Q: What does r²SCAN give for the magnesium zinc tin fluoride MgZnSnF₆ in P312?
A: The ordinary index of refraction n_o (E ⊥ c) is 1.628 and the n_c is 1.642.

Task: estimate the r²SCAN result for MgHgZn2S4 in I-42m.
Answer: ordinary index of refraction n_o (E ⊥ c) 2.343 and n_c 2.361

Task: estimate the r²SCAN result for Zr₂FePdBi₂ intermetallic in I4̄2d.
Answer: ordinary index of refraction n_o (E ⊥ c) 4.537 and n_c 4.550

Q: What does r²SCAN give for the magnesium indium sulfide Mg₃In₂S₆ in R3?
A: The ordinary index of refraction n_o (E ⊥ c) is 2.122 and the n_c is 2.119.

Task: estimate the r²SCAN result for Pr4NS3Cl3 in P63mc.
Answer: ordinary index of refraction n_o (E ⊥ c) 2.263 and n_c 2.363

Q: What does r²SCAN give for LiBrO₄·3H₂O in P6₃mc?
A: The ordinary index of refraction n_o (E ⊥ c) is 1.585 and the n_c is 1.532.

Q: What does r²SCAN give for MgAlON in Pca21?
A: The refractive index n_a (E ∥ a) is 1.868, the n_b is 1.835 and the n_c is 1.901.

Q: What does r2SCAN and r2SCAN+rVV10 give for the barium aluminum selenide BaAl₄Se₇ in Pc?
A: The n_b is 2.291, the refractive index n for polarisation along θ = 1° from z, φ = 180° from x is 2.298 and the refractive index n_a (E ∥ a) is 2.335.

Q: What does r2SCAN and r2SCAN+rVV10 give for 3R-zirconium dichloride?
A: The ordinary index of refraction n_o (E ⊥ c) is 3.379 and the n_c is 1.929.

Q: What does r²SCAN give for Ba3Sn2 in P43212?
A: The ordinary index of refraction n_o (E ⊥ c) is 4.347 and the n_c is 4.308.

Task: estimate the r²SCAN result for the magnesium beryllium telluride MgBeTe₂ in P4̄m2.
Answer: ordinary index of refraction n_o (E ⊥ c) 2.438 and n_c 2.431

Task: estimate the r2SCAN and r2SCAN+rVV10 result for CsTlBr₄ (cesium tetrabromothallate(III)) in P2₁2₁2₁.
Answer: refractive index n_a (E ∥ a) 1.887, n_b 1.888 and n_c 1.894